Computed values

1. Ag3GaTe4 (I-42m): MS1 density of states within about 0.2 eV of the Fermi level 0.641 states/eV per atom